HSE06+D3(BJ) predicts that V2WTaS8 in Pmm2 (+0.8% biaxial strain in the (010) plane) has a density of states within about 0.4 eV of the Fermi level of 0.102 states/eV per atom, a spin polarisation near the Fermi level of -5.50 %, a largest spin moment on one atom of 1.391 μB, an energy relative to the unstrained cell of 1.832 meV/atom and a mean in-plane stress, positive in tension of 2.129 GPa. LDA gives Y6AlGaSe4 in C2/m (+1.5% biaxial strain in the (001) plane, other dimensions held) a density of states within about 0.4 eV of the Fermi level of 0.308 states/eV per atom. TASK gives AlB3Sb3As in Pm a density of states within about 0.4 eV of the Fermi level of 0.047 states/eV per atom. r2SCAN+D3(BJ) predicts that NbCs2F4 in I4/mmm has a density of states within about 0.4 eV of the Fermi level of 0.751 states/eV per atom. WC gives Ag3Sb in Pmmn a density of states within about 0.4 eV of the Fermi level of 0.253 states/eV per atom. HSE06 gives W2Ni2TiHf in Imm2 a density of states within about 0.4 eV of the Fermi level of 0.700 states/eV per atom, a shear modulus (Hill average) of 74.26 GPa, a Young's modulus (Hill average) of 198.5 GPa, a highest zone-centre vibration of the computed cell of 304.6 cm⁻¹, a Poisson's ratio (Hill average) of 0.337 and a longitudinal speed of sound in a polycrystal of 4.849 km/s. optB88-vdW gives CrWCu8 in P2/m a density of states within about 0.4 eV of the Fermi level of 0.544 states/eV per atom. HSE06 gives LaO in Fm-3m (remark: doubtful) a density of states within about 0.4 eV of the Fermi level of 0.314 states/eV per atom. PBEsol gives Ba10CaLa in I4/mmm (+2% biaxial strain in the (100) plane, other dimensions held) a density of states within about 0.4 eV of the Fermi level of 1.560 states/eV per atom, an energy relative to the unstrained cell of 3.550 meV/atom and a mean in-plane stress, positive in tension of 0.498 GPa. HSE12s gives Ni2Sr2Si5Ge in Amm2 a density of states within about 0.4 eV of the Fermi level of 0.255 states/eV per atom and an energy of mixing from SrNiSi3 and SrNiGe3 in the I4mm structure of 2.726 meV/atom. HSE06 predicts that ZnSr2Ba in I4/mmm has a density of states within about 0.4 eV of the Fermi level of 0.877 states/eV per atom, a shear modulus (Hill average) of 10.41 GPa, a Young's modulus (Hill average) of 25.19 GPa, a highest zone-centre vibration of the computed cell of 104.6 cm⁻¹, an energy of mixing from Sr3Zn and Ba3Zn in the P4/mmm structure of -12.33 meV/atom and a Poisson's ratio (Hill average) of 0.209. AM05 predicts that HgSn2Pb3Te6 in C2/m has a density of states within about 0.4 eV of the Fermi level of 0.296 states/eV per atom. r2SCAN gives Rh3CoSi8 in Pm-3m a density of states within about 0.4 eV of the Fermi level of 0.295 states/eV per atom and a highest zone-centre vibration of the computed cell of 396.6 cm⁻¹. PBEsol predicts that CaRh3GaGe in P-6m2 has a density of states within about 0.4 eV of the Fermi level of 0.488 states/eV per atom. r2SCAN predicts that NbFeIr6 in P-6m2 (remark: not the ground state) has a density of states within about 0.4 eV of the Fermi level of 0.642 states/eV per atom, a spin polarisation near the Fermi level of 26.87 %, a highest zone-centre vibration of the computed cell of 216.5 cm⁻¹, a largest spin moment on one atom of 3.280 μB and an energy of mixing from NbIr3 and FeIr3 in the P63/mmc structure of 24.18 meV/atom. r2SCAN predicts that IrTi3Hf2 in R-3m has a density of states within about 0.4 eV of the Fermi level of 1.214 states/eV per atom and a highest zone-centre vibration of the computed cell of 353.8 cm⁻¹.